Computed values

formula	space group	case	functional	remark	electron affinity [eV]	measured
Sn2PtS3Se3	Cm	sheet, N = 2 layers	rVV10	doubtful	5.15	-
ilmenite-type magnesium metagermanate (0001)	R-3	13.9 Å thick layer	HSE06@PBE	-	1.82	-
HgGeSb2 (11-20)	R3m	4.5 Å thick layer	LDA	-	4.52	-
magnesia (MgO)	Pm-3n	(001) slab, 9.4 Å thick layer	PBE	-	3.74	MgO (Fm-3m): electron affinity = 1.2 eV
SnSSe	P3m1	sheet, 5 layers	PBE+D3(BJ)	doubtful	5.73	-
BaTeS2	P-421m	(100) surface, 10.8 Å film	PBEsol	-	4.11	-
TiSnS4	-	sheet	PBE	-	6.33	-
ordered Ga0.5Al0.5As0.5P0.5 (010)	Cm	5.9 Å thick layer	HSE06@PBE	-	4.71	-